Calculated properties

1. Ag$_2$GeS$_2$Te in Cmc2$_1$: r²SCAN formation energy from the elements -0.2 eV/atom
2. C$_{18}$H$_{24}$N$_2$O$_4$ in P-1, under an applied pressure of 1 GPa: r2SCAN+D3(BJ) (remark: doubtful) electron effective mass 1.10 mₑ
3. BaLaFeSbO6 in Cm: SevenNet-0 (machine-learned potential) cell volume per atom 14 A^3/atom
4. MoAu$_5$ in P-62m, (0001)-plane biaxial strain: -1%: r²SCAN unit-cell edge length a 4.899 Å, cell length c 4.917 Å, ρ 17.56 g/cm³, mean nearest-neighbour (NN) spacing 2.786 Å, shortest Au–X distance (X in the first shell) 2.744 Å, distance from gold to the furthest atom in its first coordination sphere 2.965 Å
5. Li3NbO4 in I-42m, on the lattice of Li3VO4: GGA-PBEsol mean nearest-neighbour (NN) spacing 1.871 Å, mean distance between the niobium site and the 4 closest atoms 1.844 Å
6. PbSr$_4$O$_5$ in C2/m: GGA-PBEsol (remark: doubtful) m$_h$* (harmonic average over directions) 3.504 mₑ
7. Pd$_6$NiGa in P4/mmm: PET-OMat-S (machine-learned potential) formation energy from the elements -0.2 eV/atom
8. C$_5$H$_{10}$N$_{10}$S$_2$ in P-1: HSE06+D3(BJ) calculated smallest direct gap 2.241 eV, G$_{VRH}$ 3.60 GPa, Hill-averaged Young's modulus 9.39 GPa, Poisson's ratio ν$_H$ in the Hill approximation 0.305